crystal & symmetry & system & theory & remark & result \\
\hline
hexagonal Co1 Ir1 Ta1 & P6$_{3}$/mmc & - & DFT (LDA) & - & formation enthalpy -0.51 eV atom⁻¹ \\
γ-Si3N4 & Fd-3m & - & AM05 & doubtful & hole conductivity effective mass (directional harmonic mean) 0.764 m_0 \\
tetragonal Bi1 Pd5 Se1 & P4/mmm & neutral missing Bi atom (VBi), supercell of 28 atoms & DFT-HSE06 & doubtful: the average over energy may be far from the value at the Fermi level itself, and can even change the other way & D(E) averaged from about 0.4 eV below to about 0.4 eV above E$_{F}$ 0.452 states/eV per atom \\
(001) orthorhombic Ni1 Ru2 surface & Cmcm & 8.4 Å thick & PET-OMat-S (machine-learned potential) & - & surface energy 2.35 J m-2 \\